First-principles data

Be_Ti substitutional defect in amorphous Ru50Ti50 (unweighted average over sites) was studied in r²SCAN (remark: this method missed its lab check; a learned potential made the glass; only 1 site gave a value; sites were chosen for an easy hop of the host's atom), where its activation energy offset from titanium self-diffusion by vacancy hopping (migration energy difference minus vacancy binding energy) equals -0.31 eV. W_Ti substitutional defect in amorphous Ti35Al15N50 (unweighted average over sites) was studied in r²SCAN (remark: not checked against measurements; a learned potential made the glass; some hops differ from the host atom's; sites were chosen for an easy hop of the host's atom), where its activation energy offset from titanium self-diffusion by vacancy hopping (migration energy difference minus vacancy binding energy) equals 0.12 eV.